Simulation summary

r2SCAN gives a La-for-U substitution in uranium nitride chloride [P4/nmm, #129] (substitution level 1/8) (remark: doubtful: the cell isn't fully relaxed) a density of states N(E) averaged over approximately EF ± 0.4 eV of 0.621 states/eV per atom, a spin polarization P close to the Fermi level of 99.93 %, a M_tot per cell of 13 μ_B and a maximum atom-resolved spin moment of 2.019 μ_B.
r2SCAN+rVV10 predicts that a Bi-for-Ti substitution (site 2 of 3) in CrTi₂N₃ [C2/m, #12] (dopant: Bi, 25%) has a density of states N(E) averaged over approximately EF ± 0.4 eV of 0.253 states/eV per atom, a spin polarization P close to the Fermi level of 43.64 %, a M_tot per cell of 5.715 μ_B and a maximum atom-resolved spin moment of 2.503 μ_B.
HISS gives an In-for-Ga substitution in GaPt₅Mg [P4/mmm, #123] (substitution level 1/4) a density of states N(E) averaged over approximately EF ± 0.4 eV of 0.521 states/eV per atom.
r2SCAN predicts that a Cd-for-Ag substitution in AgCoRu₆ [P4/mmm, #123] (substitution level 1/4) has a density of states N(E) averaged over approximately EF ± 0.4 eV of 1.250 states/eV per atom.
vdW-DF3-opt1 gives Cu substituting for Pt in fluorite-type PtSn2 [Fm-3m] (25% Cu) (remark: doubtful) a density of states N(E) averaged over approximately EF ± 0.4 eV of 0.409 states/eV per atom.
r2SCAN predicts that Sn₂Ag₄Se₅ [C2/m, #12] has a density of states N(E) averaged over approximately EF ± 0.4 eV of 0.458 states/eV per atom.
r2SCAN predicts that neutral antisite Ga on the La sublattice in Ga₄InPt₃La₂ [P-4m2, #115] (30-site supercell) has a density of states N(E) averaged over approximately EF ± 0.4 eV of 0.501 states/eV per atom.
PBEsol gives a neutral Ru-on-Be antisite (site 1 of 2) in Be2Ru [P63/mmc] (36-atom cell) a density of states N(E) averaged over approximately EF ± 0.4 eV of 0.637 states/eV per atom.
r2SCAN gives a neutral Fe-on-Pt antisite in Fe4RhPt [F-43m] (24-atom cell) a density of states N(E) averaged over approximately EF ± 0.4 eV of 0.606 states/eV per atom, a spin polarization P close to the Fermi level of -55.85 %, a M_tot per cell of 52.29 μ_B and a maximum atom-resolved spin moment of 3.303 μ_B.
vdW-DF-C09 gives purple plague (AuAl₂) a density of states N(E) averaged over approximately EF ± 0.4 eV of 0.292 states/eV per atom.
LAK gives VNi2Al3 [P4/mmm] a density of states N(E) averaged over approximately EF ± 0.4 eV of 0.479 states/eV per atom.
HSE06 gives Al₄Ga₂CdLa [P4/mmm, #123] a density of states N(E) averaged over approximately EF ± 0.4 eV of 0.291 states/eV per atom.
r2SCAN+D3(BJ) predicts that the neutral Zn vacancy (next to 6 Sc and 3 Zn) in Zn₂Sc [P-62m, #189] (27-site supercell) has a density of states N(E) averaged over approximately EF ± 0.4 eV of 0.554 states/eV per atom.
r2SCAN predicts that Mn5B2Ge [Fmmm] has a density of states N(E) averaged over approximately EF ± 0.4 eV of 0.514 states/eV per atom, a spin polarization P close to the Fermi level of 24.24 % and a maximum atom-resolved spin moment of 2.751 μ_B.
WC predicts that a neutral Cu interstitial in CuAu₅Ca₆ [Cmmm, #65] (36-site supercell) has a density of states N(E) averaged over approximately EF ± 0.4 eV of 0.612 states/eV per atom.
HSE06+D3(BJ) predicts that a neutral C interstitial in Zr3TaS8 [R-3m] (24-atom cell) has a density of states N(E) averaged over approximately EF ± 0.4 eV of 0.209 states/eV per atom.